Computed values

At the HSE06-D3(BJ)//r²SCAN+rVV10 level, the reaction O-H* + SiH2(NEt2)2 → O-SiH2(NEt2)* + HNEt2 (SiH2(NEt2)2 = bis(diethylamino)silane) on methyl-functionalized amorphous SiO₂ (model of SiOCH) with 2.8 Si-CH₃/nm² and 1.4 OH/nm² (A = 1.45 nm² per cell) (remark: r2SCAN+rVV10 missed its lab check on barriers; a higher saddle may lie on the way; one patch of a glass that a learned potential made; the slab may have a lower form) shows an activation barrier from the adsorbed state of 0.47 eV and an energy of the transition state with respect to the separated reactants of -0.63 eV.
At the PBEsol ΔSCF on HSE06 geometries level, a Ge atom (bonded to 3 Si at 2.38 to 2.39 Å and 1 Ge at 2.42 Å; 3.7 Å from the defect's centre; 4.8 Å into the Si0.75Ge0.25 from the interface) at a Si vacancy (charge -1; spin moment 1 μB; 4.8 Å into the Si0.75Ge0.25 from the interface) in a stack of SiO2 on Si0.75Ge0.25(001) strained to Si (remark: atoms' shifts narrowly missed their lab check; one small model of the interface; the alloy is an ordered stand-in; the mean of any spin-split line) shows a Ge 2p core-level shift relative to the mean binding energy inside defect-free Si₀.₇₅Ge₀.₂₅ of -0.42 eV.
At the DFT-HSE06 level, a substitutional N impurity at the O site (N_O) in IGZO (InGaZnO₄) (P2/m) (Ga and Zn ordered in rows, charge 0, spin 1/2, on the O site with 2 Ga and 2 Zn at a mean 2.03 Å, about Cs symmetry, nucleus: N with 2 Ga at 1.92 Å and 1 Zn at 1.98 Å, part of the defect and with the most spin) shows a p-orbital spin population in the atom's PAW sphere of 0.548 electrons.
At the harmonic transition-state theory on rev-vdW-DF2 level, CH₂NH₂* → CH₂* + NH₂* over the Si-terminated (011) facet of RhSi (MnP-type structure, b < a < c) (remark: this method missed its lab check on barriers) shows a log10 of the forward rate constant in s⁻¹ at 200 °C of 5.0, a log10 of the forward rate constant in s⁻¹ at 300 °C of 6.5, a log10 of the forward rate constant in s⁻¹ at 400 °C of 7.5 and a log10 of the site-normalized backward rate constant in s⁻¹ at unit coverages, 300 °C of 1.1.
At the ωB97X-D3(BJ) level, gaseous PtH(CH3)2Cl shows a magnitude of the dipole moment of 4.22 D.
At the rev-vdW-DF2//r²SCAN+rVV10 level, the reaction C4H9S* + H2O → BuSH + OH* at a full inhibitor layer of butanethiol (bound by BuSH → C4H9S* + ½ H2; 6.1 per nm²) on bare Co(0001) surface (A = 1.47 nm² per cell) (remark: r2SCAN+rVV10 missed its lab check on layers' densities and losses) shows a reaction energy from the separated reactants to the adsorbed products of 1.34 eV, a reaction energy from the separated reactants to the separated products of 2.22 eV and a desorption energy of the gaseous by-product of 0.88 eV.
At the scalar-relativistic ωB97M-V level, a neutral Li atom interacting with a neutral Mg atom in vacuum (energies in the center-of-mass system, collision at zero impact parameter, lowest state found) (remark: not checked against measurements) shows a minimum approach distance at an energy of 1 eV of 2.094 Å, a minimum approach distance at an energy of 3 eV of 1.687 Å, a minimum approach distance at an energy of 10 eV of 1.162 Å, a minimum approach distance at an energy of 30 eV of 0.829 Å, a minimum approach distance at an energy of 100 eV of 0.570 Å and a minimum approach distance at an energy of 300 eV of 0.3558 Å.
At the LAK on r²SCAN geometries level, an In atom (neighbours O at 2.06, 2.09, 2.10, 2.14 and 2.22 Å; nearest metal Ga at 3.13 Å; 2.52 Å from the defect) at interstitial H (charge 0; as H on metal; nearest metals Ga at 2.1 Å, Ga at 2.5 Å, In at 2.5 Å, Ga at 2.6 Å and Ga at 3.1 Å) in amorphous In-Ga oxide (In:Ga = 1:2) (remark: a learned potential made the glass; this form is never the stable one in HSE06) shows a s contribution to the local spin moment in the PAW sphere of -0.004 electrons, a p-orbital spin population in the atom's PAW sphere of -0.004 electrons and a d-orbital spin population in the atom's PAW sphere of 0.001 electrons.
According to rev-vdW-DF2//r²SCAN+rVV10, MoO2Cl2 adsorbed on a full inhibitor layer of butylphosphonic acid (bound by BuPO3H2 + OH* → PC4H10O3* + H2O; 5.4 per nm²), less one molecule per cell, on amorphous Al2O3 with 7.2 OH per nm² (1.11 nm² cell) (remark: not checked against measurements; includes a rearrangement of the surface; one patch of a glass that a learned potential made; the reference layer relaxed to a lower form; the slab has a lower form) has a molecular adsorption energy, E(surface + molecule) − E(surface) − E(molecule) of -0.90 eV.
According to DFT-HSE06, interstitial As (Asᵢ) in diamond cubic silicon (lowest-energy configuration for each charge state) has a charge-state -1 relaxation volume, Fermi level pinned to the valence band edge of 18.0 Å³, a relaxation volume at charge -1, Fermi level at the bottom of the conduction band of 20.9 Å³, a gradient of formation energy against tensile biaxial strain, (001) plane, charge -1, p-type limit (EF at VBM) of -138 meV/%, a strain sensitivity of the defect formation energy under [110] uniaxial tensile stress, signed minimum over orientations (q = -1, Fermi level at VBM) of -141 meV/% and an upper limit over orientations of the formation energy vs. tensile strain slope, uniaxial stress along [110], charge -1, Fermi energy at the valence band edge of 12 meV/%.
According to r²SCAN+rVV10, adsorbed CO₂ on a hydroxylated wurtzite ZnO(10-10) slab with 3.0 terminal OH, 3.0 bridging OH and 3.0 H₂O per square nanometre (molecularly adsorbed at 0.75 per nm²) (remark: at best metastable, as a reacted form is lower in r2SCAN+rVV10) has a slab deformation energy of 0.01 eV, an energy cost of distorting the adsorbate from its free geometry to its adsorbed geometry of 0.00 eV, an interaction energy between the distorted adsorbate and distorted surface of -0.40 eV, a dispersion component of the adsorption energy from the nonlocal correlation functional of -0.17 eV, a change in zero-point energy upon adsorption of 0.02 eV and a highest harmonic vibrational frequency of the adsorbate of 2404 cm-1.
According to harmonic transition-state theory on rev-vdW-DF2, SiFCH₃* → CH₃* + SiF* on Ru(0001) (remark: this method missed its lab check on barriers) has a log10 of the forward rate constant in s⁻¹ at 200 °C of 9.7, a log10 of the forward rate constant in s⁻¹ at 300 °C of 10.1, a log10 of the forward rate constant in s⁻¹ at 400 °C of 10.4 and a log10 of the site-normalized backward rate constant in s⁻¹ at unit coverages, 300 °C of 6.2.
According to DFT-PBEsol, non-polar orthorhombic HfO₂ (space group Pbcn) doped with 12.5 cat.% Bi and charge-balanced by oxygen vacancies on 3.12% of oxygen sites (σ = 0, single SQS configuration, Hf₂₈Bi₄O₆₂) (remark: not checked against measurements) has a smallest of the three pseudocubic lattice parameters of 4.966 Å, an intermediate pseudocubic lattice constant of 5.229 Å and a longest cell edge in the pseudocubic setting of 5.704 Å.
At the r²SCAN+rVV10//rev-vdW-DF2 level, SiBr₃Cl on Si-terminated hexagonal MoSi₂(10-11) (remark: the same calculation in rev-vdW-DF2 missed its lab check on binding energies) shows a free energy of adsorption with harmonic vibrational contributions at 200 °C and 10 Pa of 0.77 eV, a free energy of adsorption with harmonic vibrational contributions at 300 °C and 10 Pa of 1.03 eV and a free energy of adsorption with harmonic vibrational contributions at 400 °C and 10 Pa of 1.29 eV.
According to HISS, interstitial O in amorphous In2O3 (at a site where it rests at charge 0 as a peroxide ion, with O bonded to In at 2.12 Å, In at 2.20 Å, and O bonded to In at 2.17 Å, In at 2.21 Å, Fermi level at the conduction band minimum, against ½O2) (remark: a learned potential made the glass; not checked against measurements, and a related check on crystals missed; one site in one model) has an E_form, charge state 0 of 0.92 eV and an E_form, charge state -2 of -0.33 eV.
According to harmonic transition-state theory on rev-vdW-DF2, the reaction cyclo[CH(SiI3)CHCHCHCH]* → cyclo[CH(SiI2)CHCHCHCH]* + I* on Si-terminated TiSi(210) (axes b < c < a) (remark: this method missed its lab check on barriers; the saddle is mainly another motion than the bond's breaking) has a log10 of the forward rate constant in s⁻¹ at 200 °C of 10.7, a log10 of the forward rate constant in s⁻¹ at 300 °C of 10.8, a log10 of the forward rate constant in s⁻¹ at 400 °C of 10.9, a log10 of the site-normalized backward rate constant in s⁻¹ at unit coverages, 300 °C of -0.3 and a log10 of the reactive sticking probability at 300 °C of 0.0.
At the PBE0-D3(BJ)/SMD//B3LYP-D4 level, Ge-H bond oxidation by H₂O₂ in water (SiGe cluster model GeH(SiH₃)(OH)-H) (extra explicit H2O: 3, etchant: 1 mol/L, mechanism: one-step oxidation) (remark: this method missed its lab check; the change with temperature is unreliable; B3LYP-D4 and ωB97M-V disagree, so the saddle may be misplaced; ωB97M-V's barriers for Ge and SiGe are far above those from measured etch rates) shows a base-10 logarithm of the per-bond Eyring rate in s⁻¹ at 80 °C and an etchant concentration of 1 mol L⁻¹ of -7.3.
According to PBEsol at r²SCAN's lattice, N on C's site next to interstitial O in 4H-SiC (P63mc) (4H polytype, charge +1, Cs symmetry) has a d(O–C) at the defect of 1.416 Å and an average distance between the defect N atom and 3 neighboring Si atoms of 1.845 Å.
According to r²SCAN+rVV10, the ligand transfer F* + TiCl4 → Cl* + TiFCl3, which hands Cl to a top La atom (originally bonded to 9 F) on LaF3(0001) (1.33 nm² cell) (remark: this method missed its lab check on barriers; a higher saddle may lie on the way; other bonds change too; the saddle may be that of another motion) has an activation energy from the adsorbed state of 0.43 eV, an ETS − E_separated reactants of -0.89 eV, a transition-state energy relative to the adsorbed products of 0.78 eV and an overall activation barrier including product desorption (maximum energy increase from any state to a subsequent one) of 1.30 eV.
According to transition-state theory on ωB97M-V//r²SCAN+rVV10, the reaction Hf(NMe2)4 → HfC8H24N4(H)* (in which the surface's O-H bond parts, with what it took from the surface in brackets; Hf(NMe2)4 = tetrakis(dimethylamido)hafnium) at a full inhibitor layer of butylphosphonic acid (bound by BuPO3H2 + OH* → PC4H10O3* + H2O; 3.3 per nm²), less one molecule per cell, on amorphous HfO₂ surface with an OH density of 6.7 nm⁻² (in-plane cell area 1.19 nm², pressure of the gas 10 Pa) (remark: not checked against measurements; from a constrained structure, not a true saddle; one patch of a glass that a learned potential made; the product can fall back, so it assumes a further step that takes 1 s; with estimated vibrations) has a log10 of the site-normalised net rate (s⁻¹) at 150 °C, parallel reactions not considered of 0.4, a log10 of the site-normalised net rate (s⁻¹) at 250 °C, parallel reactions not considered of -3.6 and a log10 of the site-normalised net rate (s⁻¹) at 350 °C, parallel reactions not considered of -6.4.
At the PBE0-D3(BJ)//ωB97X-D3(BJ) level, the gas-phase bond fission of SOF yielding SF + O (remark: not checked against measurements) shows a bond dissociation energy at 0 K of 5.39 eV.
According to DFT-PBEsol, wurtzite AlN with La on 8.33% of the cation sites ((0001) film at -3% biaxial strain, one quasi-random Al44La4N48 cell) (remark: the same calculation in r2SCAN+rVV10 missed its lab check) has an ordinary component of the high-frequency dielectric tensor, E ⊥ c of 5.08 and an ε∞ parallel to c of 5.34.
At the HSE06 on r²SCAN geometries level, an O atom (bonded to 1 In and 2 Ga at 1.82 to 2.20 Å) in amorphous In-Ga mixed oxide with a molar In-to-Ga ratio of 1:5 (sample 2, generated by quenching, no defect introduced) (remark: such values missed their lab check; a learned potential made the glass) shows a ¹⁷O quadrupolar coupling constant C_Q of 6.55 MHz.
At the ωB97M-V/SMD//B3LYP-D4 level, the second transition state in the aqueous cleavage of the Si-H bond of Si(OSiH3)3-H (a cluster model of silicon's native oxide) by water (helped by HF) (3 further explicit waters, etchant at 1 mol/L, associative path; at this point: Si-H breaks and 2 H transfers) shows a Wiberg bond index (WBI) for the Si-H bond to the departing group of 0.38, a net atomic charge of the silicon centre from intrinsic atomic orbitals of 1.77 e and an IAO charge q(H) of the leaving atom of -0.27 e.